Cu2LiAsS4 (space group I-42m)
functional: DFT-r2SCAN
ω_max: 394 cm⁻¹
maximum ωLO(Γ): 384 cm⁻¹
phonon band centre: 219 cm⁻¹
θD (from mean phonon frequency): 421 K
largest phonon band gap: 13 cm⁻¹
vibrational zero-point energy: 40.8 meV atom⁻¹

Ba2MnP2O8 (space group P2_1/c)
functional: r2SCAN+U
remark: without LO-TO splitting
highest phonon wavenumber at q = 0 (without LO–TO splitting): 1158 cm⁻¹

Cu2Mg2Ca3Sb4 (space group P-3m1)
functional: r2SCAN+rVV10
u_rms,∥c(Sb, 298 K): 0.103 Å
r.m.s. amplitude of thermal vibration of Sb transverse to the c-axis at T = 298 K: 0.090 Å

calcium heptafluorotantalate (space group P2_1/m)
functional: DFT-r2SCAN
specific isochoric heat capacity cv at T = 298 K: 0.519 J/(g K)